formula & symmetry & observed & theory & remark & formation energy from the elements [eV atom⁻¹] \\
\hline
Zr$_{2}$Si & I4/mcm & formation enthalpy -50 kcal/mol (CuAl2 type, 298 K) & RPA@r²SCAN & - & -0.80 \\
Ag$_{4}$AuCu & C2/m & - & optB86b-vdW & doubtful: it includes the strain energy of another functional's geometry & 0.02 \\
Zn$_{2}$Au$_{2}$La & I4/mmm & - & HSE06 & - & -0.59 \\
Ag$_{2}$CuC$_{3}$N$_{3}$S$_{3}$ & Cm & - & HSE06 & - & 0.17 \\
triclinic NbBiO$_{4}$ & - & - & r2SCAN & - & -2.30 \\
In$_{5}$C$_{3}$N & P6$_{3}$mc & - & LDA & doubtful: it includes the strain energy of another functional's geometry & 0.80 \\
NbTaTi$_{2}$C$_{4}$ & P2/m & - & HSE06 & - & -0.92 \\
chalcopyrite ZnGeAs$_{2}$ & I$\bar{4}$2d & formation enthalpy -73.2 kJ/mol & LDA & - & -0.13 \\